Computed values

## aluminum nitride, N self-interstitial (N_i), charge -2, spin 1/2, about Cs symmetry, nucleus: Al with 5 N at 1.92 to 2.06 Å, 1.97 Å from the atom with the most spin
HSE06 results
remark: this charge is never the stable one
net unpaired spin inside the atomic Voronoi polyhedron: 0.017 electrons
s-orbital spin population in the atom's PAW sphere: 0.001 electrons
integrated p spin density inside the atomic PAW sphere: 0.008 electrons
d-projected spin magnetization within the atom's PAW sphere: 0.007 electrons

## bare (0001) face of cobalt, MoCl5 adsorbed on a full inhibitor layer of 3-hexyne (bound by hexyne → C6H9* + ½ H2; 3.4 per nm²), lateral cell area 1.47 nm², under 10 Pa of gas
transition-state theory on r2SCAN+rVV10 results
remark: not checked against measurements; each molecule is taken to wait as the bound ion; the adsorbed precursor is ionized, so this holds only at about one per cell; with estimated vibrations
log10 θ_mol,eq (fractional, non-reactive) at 400 °C: -0.4

## bare MgO(100), etch step SF4(g) → F (on 1 Mg) + SF3 (on 2 Mg and 1 O) (SF4 breaking its S-F bond), 1.41 nm² cell
r2SCAN+rVV10 results
remark: the saddle covers only a later part of the step; charges from the smooth valence density
AIM atomic charge of the reacting Mg at the TS geometry: 1.68 e
AIM atomic charge of the reacting O at the TS geometry: -1.37 e
AIM atomic charge of the reacting S at the TS geometry: 2.33 e
AIM atomic charge of the reacting F at the TS geometry: -0.83 e

## gas-phase reaction SiCl2(AsH3) → SiCl2 + AsH3
PBE0-D3(BJ) results
remark: not checked against measurements
ΔH_diss(298 K) of the bond: 33.7 kJ mol⁻¹
reaction entropy at a temperature of 298 K and a pressure of 1 bar: 129 J/(mol K)

## gaseous tetraethoxotitanium (Ti(OEt)4), C atom (bonded to 3 H and C; one of 4 alike), one molecule in free space
r2SCAN ΔSCF on r2SCAN+rVV10 geometries results
C 1s ionization potential (IP, relative to vacuum, aligned to one experimental line): 290.40 eV
C 1s binding energy shift relative to C bonded to 4 H in gas-phase CH4: -0.44 eV
initial-state contribution to the C 1s core-level shift relative to C bonded to 4 H in gas-phase CH4: 0.33 eV
C 1s core-level shift minus its initial-state part, relative to C bonded to 4 H in gas-phase CH4: -0.77 eV

## Al(CH3CH(CH2)CH3)I2(ads) on Al3Ta(110) with outermost Al layer
rev-vdW-DF2 results
d_min(Al–Ta), adsorbate Al to surface Ta: 2.79 angstrom
shortest aluminum-aluminum bond from adsorbate to surface: 2.99 angstrom
d_min(I–Al), adsorbate I to surface Al: 2.75 angstrom
d_Al–C of the adsorbed species: 2.00 angstrom
d_max(C-C) within the adsorbate: 1.54 angstrom
longest Al-I bond length in the adsorbate: 2.87 angstrom

## amorphous oxide with a metal composition of In:Ga:Zn = 3:1:2, In atom (bonded to 5 O at 2.06 to 2.29 Å), sample 1, generated by quenching, no defect introduced
r2SCAN results
remark: such values missed their lab check, which had only other elements; a learned potential made the glass
¹¹⁵In NMR quadrupolar coupling parameter C_Q: -240 MHz
EFG tensor asymmetry: 0.29

## clean NiSi(010) (Pnma setting, b the shortest axis), full inhibitor layer of butanethiol (bound by BuSH → C4H9S* + H*), 1.13 nm² supercell, coverage of 4.4 molecules/nm²
r2SCAN+rVV10 results
remark: the slab has a lower form
maximum gap diameter in the layer after loss of its most weakly bound molecule: 1.0 angstrom
van der Waals surface coverage: 0.97
diameter of the largest opening between the molecules: 0.8 angstrom
mean z_top of the molecules above the surface: 7.1 angstrom

## a-SiO2 slab with 4.1 surface OH per nm², MoO2Cl2 adsorbed on a full inhibitor layer of benzotriazole (bound by benzotriazole + OH* → C6H4N3* + H2O; 2.1 per nm²), 1.45 nm² of surface per supercell
rev-vdW-DF2//r2SCAN+rVV10 results
remark: not checked against measurements; one patch of a glass that a learned potential made; the slab has a lower form
energy of molecular adsorption, with negative values meaning bound: -0.93 eV

## gaseous Ga(NMe2), name: (dimethylamido)gallium
ωB97M-V without VV10//ωB97X-D3(BJ) results
remark: not checked against measurements
average static electronic dipole polarizability: 10.8 Å³

## neutral Cl atom interacting with a neutral Cr atom in vacuum, lowest-energy state found, zero impact parameter, as a function of c.m. collision energy
scalar-relativistic LDA results
remark: not checked against measurements
minimum internuclear distance at a collision energy of 1000 eV: 0.4694 angstrom
minimum internuclear distance at a collision energy of 3000 eV: 0.3109 angstrom

## amorphous oxide with a metal composition of In:Ga:Zn = 1:1:2, Zn atom (bonded to 5 O at 1.92 to 2.33 Å), sample 3, generated by quenching, no defect introduced
r2SCAN results
remark: such values missed their lab check; a learned potential made the glass
zinc-67 quadrupolar coupling C_Q: -36.5 MHz
EFG tensor asymmetry: 0.69

## amorphous Ga-Zn oxide (Ga:Zn = 1:1), O vacancy holding one H (charge 0; with one electron trapped on metals)
HSE06 on r2SCAN geometries results
remark: not checked against measurements; a learned potential made the glass; such forms are almost never the stable ones; some sites may ionize in a larger cell
second-moment width √M2 of the whole EPR spectrum from In, Ga and H hyperfine couplings (mean value for 19 sites): 74.3 mT
rms width of the whole ESR spectrum from In, Ga and H hyperfine splittings (smallest of 19 sites): 2.4 mT
highest root-mean-square width of the overall ESR hyperfine envelope from In, Ga and H nuclei among 19 sites: 152.7 mT
SD (1σ) of the rms width of the whole EPR hyperfine pattern (In, Ga and H nuclei, 19 sites): 43.1 mT

## rupture of the Si–N linkage of Si(NH2)2(OH)–NHSiH3 (a molecular model of silicon nitride) by HF and H3O⁺ acting together in water, 3 further explicit waters, etchant at 1 mol/L, its parts already together, a second alternative to the lowest path found, associative path
ωB97M-V/C-PCM//B3LYP-D4 results
remark: this method missed its lab check; ωB97M-V's Si-N barriers are far below those from measured etch rates
activation free energy at 25 °C (largest rise from the reactants or any earlier minimum): 40.5 kJ mol⁻¹

## nitrogen incorporated in place of oxygen in an amorphous oxide of In, Ga and Zn in the atomic ratio 4:2:3, first shell of the O site before the defect is introduced: Ga at 1.85 Å, In at 2.09 and 2.14 Å
HSE06 results
remark: a learned potential made the glass; not checked against measurements, and a related check on crystals missed; one site in one model; includes a lasting rearrangement of the glass
V_O filling energy per ½N2 (charge 0 vacant, -1 occupied, εF at the CBM, negative if energy is released): 0.70 eV
V_O filling energy per ½N2 (charge +2 vacant, -1 occupied, εF at the CBM, negative if energy is released): 0.80 eV

## surface reaction CH2CH* + O* ⟶ CH2C* + OH* on the W(110) slab
RPBE//rev-vdW-DF2 results
remark: not checked against measurements
energy of reaction with all species adsorbed separately: 1.08 eV

## bare (110) face of molybdenum, reaction MoO2Cl2 → MoO2Cl2* (between the inhibitors) at a full inhibitor layer of ethanol (bound by EtOH → C2H5O* + ½ H2; 5.9 per nm²), 1.54 nm² of surface per supercell
optB88-vdW//r2SCAN+rVV10 results
remark: not checked against measurements; the inhibitors move aside, over an unknown barrier
adsorbed-product state energy with respect to the isolated reactants: -2.70 eV

## zircon-type hafnium silicate, Al-on-Si substitution (Al_Si)
DD-RSH-CAM results
nearest-neighbor Al-O distance (charge state +1): 1.66 angstrom
off-center displacement of Al (charge state +1): 0.41 angstrom
nearest-neighbor Al-O distance (charge state 0): 1.69 angstrom
off-center displacement of Al (charge state 0): 0.19 angstrom
nearest-neighbor Al-O distance (charge state -1): 1.72 angstrom
off-center displacement of Al (charge state -1): 0.00 angstrom

## 2H-MoTe2 (P63/mmc) with Nb on 3.12% of the Mo sites (4.1×10²⁰ cm⁻³), bulk layered crystal, periodic array of neutral dopants, at the undoped r2SCAN+rVV10 lattice, no spin-orbit coupling
r2SCAN on r2SCAN+rVV10 geometries results
remark: the same calculation in HSE06 missed its lab check
theoretical Δ(EC − EV) of the pristine host with the same density p of jellium-compensated holes: 0.004 eV

## gas-phase reaction CH2CHI → CH2CH + I
a collision-limit estimate on CCSD(T)//PBE0-D3(BJ) with Lindemann falloff results
remark: not checked against measurements
log10(k_max / s⁻¹) at 300 °C in 100 Pa N2, with k_max an upper bound on the rate constant: -10.3

## Ba-doped antipolar orthorhombic Pbca ZrO2 with 3.12% Ba on the cation sites and 1.56% charge-compensating O vacancies on the O sites, polar-phase (001) in-plane lattice, ε∥ = -1%, this phase in its lowest-energy epitaxial orientation, single quasirandom Zr31BaO63 supercell
HSE06 on r2SCAN+rVV10 geometries results
remark: not checked against measurements
highest occupied state relative to that of the polar Pca2_1 film (anion alignment): -0.10 eV
conduction band minimum relative to that of the polar Pca21 film (aligned at the anions): -0.09 eV

## vacancy-compensated Pb-doped Pca2₁ Hf0.5Zr0.5O2, Pb on 3.12% of cation sites and vacancies on 1.56% of O sites, zero external stress, one special quasi-random Zr16Hf15PbO63 cell, domain-wall-free switching with interchange of the spacer and polar layers
HSE06 on r2SCAN+rVV10 geometries results
remark: another path to the same state is lower
theoretical E_gap (at the transition state): 4.46 eV

## amorphous oxide with a metal composition of In:Ga:Zn = 2:1:1, O atom (of a hydroxyl; neighbours Ga at 1.98 Å (which has 5 O), In at 2.32 Å (5 O), In at 2.34 Å (5 O); H at 0.986 Å; 0.99 Å from the defect) at interstitial H (charge +1; as a hydroxyl; nearest metals Ga at 2.4 Å, In at 2.7 Å, In at 2.8 Å, Ga at 2.9 Å and Zn at 3.0 Å)
LAK ΔSCF on r2SCAN geometries results
remark: a learned potential made the glass; without the cell's charged background, about 0.2 eV higher per unit of positive charge
XPS chemical shift ΔEb of the O 1s level relative to its mean in the defect-free film: 1.54 eV

## Al7InN8 (space group Cm), C-on-In substitution (C_In), ordered compound, μi set to the pure elements
rev-vdW-DF2 with HSE06 band edges results
remark: not checked against measurements
formation energy with the Fermi level at midgap: 1.89 eV
favoured charge state with the Fermi energy at the middle of the band gap: 1 e

## Ti2AlN (space group P63/mmc), Ru migration by the vacancy mechanism, on Al's site, paired with a vacancy of Al
r2SCAN results
remark: this method missed its lab check; diffusion in real samples may be far faster
equilibrium-vacancy diffusion activation energy with μ_Al set to bulk Al: 4.14 eV

## amorphous Ga2O3, Ga atom (neighbours O at 1.83, 1.83, 1.87 and 1.88 Å; nearest metal Ga at 2.91 Å; 2.17 Å from the defect) at an O vacancy (charge +2; the missing O was bonded to 4 Ga; nearest metals Ga at 2.1 Å, Ga at 2.2 Å, Ga at 2.3 Å, Ga at 2.4 Å and Ga at 3.3 Å)
r2SCAN ΔSCF results
remark: not checked against measurements; a learned potential made the glass; without the cell's charged background, about 0.2 eV higher per unit of positive charge
XPS chemical shift ΔEb of the Ga 2p level relative to its mean in the defect-free film: 0.44 eV

## isolated Cu adatom on Cu(100) with 0.25 ML of Zn substituted into the surface layer
transition-state theory on RPBE with r2SCAN+rVV10's prefactor results
remark: not checked against measurements; the added element's arrangement is assumed
hop frequency per pathway in the easiest direction at 25 °C: 25000 s⁻¹
hop frequency per pathway in the easiest direction at 100 °C: 1.1e+06 s⁻¹
hop frequency per pathway in the easiest direction at 250 °C: 8.1e+07 s⁻¹
hop frequency per pathway in the easiest direction at 400 °C: 8.8e+08 s⁻¹

## single Rh atom on suspended single-layer 1T-HfS2 with one V_S in the top face
rev-vdW-DF2 on r2SCAN+rVV10 geometries results
remark: the same calculation in r2SCAN+rVV10 missed its lab check; may not be converged
−ΔE_ads at the most stable site, relative to the free atom: 5.63 eV
saddle-point energy for passing through, measured from the free-atom limit: -4.27 eV
energy relative to an adatom on the pristine sheet at its deepest site: -0.99 eV
energy at the top of the pass-through path measured from the adatom state on the pristine monolayer: 0.37 eV

## niobium phosphide (space group I41md), freestanding 0.44-nm-thick (112)-oriented thin film, 4 atomic planes, top and bottom surfaces differ, upper one terminated by Nb
RPBE on rescaled r2SCAN geometries results
remark: this method missed its lab check on elements' work functions; counted from a Fermi level inside its gap
(Φ_top + Φ_bottom)/2: 4.40 eV

## gaseous Ta(NEt)H3, name: (ethylimido)trihydridotantalum
CCSD(T)//ωB97X-D3(BJ) results
remark: not checked against measurements
first vertical ionization energy: 10.02 eV
adiabatic ionisation potential (AIP): 9.53 eV
EA_v: 0.40 eV
electron affinity (adiabatic): 0.70 eV
vertical detachment energy of the anion: 0.97 eV

## gaseous CFI⁻, doublet, anion of: fluoroiodomethylene
ωB97X-D3(BJ) results
R_C–F: 1.359 angstrom
R_C–I: 2.473 angstrom
F–C–I angle: 102 degrees

## bare CoSi2(111), ending in a Si-Co-Si trilayer, (dimethylamino)trimethylsilane adsorbed, 1.10 nm² cell
r2SCAN+rVV10 results
shortest distance from the molecule's N to the surface's Si: 2.08 angstrom
percentage elongation of the most stretched Si-N bond of the adsorbate: 7 %
net molecular charge in the adsorbed state (Bader partitioning): -0.04 e